DFT results

(0001)-oriented wurtzite-type AlN between Ru(0001) electrodes at zero bias, 8 cation planes thick, hcp Ru strained to fit the film, abrupt single-domain model, with 1/3 N added for each outermost cation at its top interface, at the top electrode / r2SCAN+rVV10 (remark: this method missed its lab check; includes any change in the interface's bonding) / change in electron Schottky barrier height on polarization reversal (P away from minus toward the electrode): -0.47 eV / eff. screening length: -0.015 angstrom